DFT results

With r²SCAN+rVV10, we obtain for Br adsorbed on clean Rh(111), coverage 4.0 nm⁻² (surface unit cell of 0.75 nm²) (remark: r2SCAN+rVV10's magnetism here may be an artefact) a Bader charge averaged over added bromine atoms that occupy fcc hollow sites and bind 3 Rh each of -0.30 e and a mean bond length d_Br–Rh of an fcc-site Br adatom bonded to 3 Rh of 2.556 Å.
Calculations on acetic acid adsorbed on bare tetragonal SrTiO3(001), SrO-ended (coverage 0.83 per nm², intact) with r²SCAN+rVV10 (remark: the real surface's reconstruction is left out; at best metastable, as a reacted form is lower in r2SCAN+rVV10) yield a net atoms-in-molecules (Bader) charge on the adsorbate of -0.34 e and a shift in the local vacuum level above the surface upon adsorption of 0.39 eV.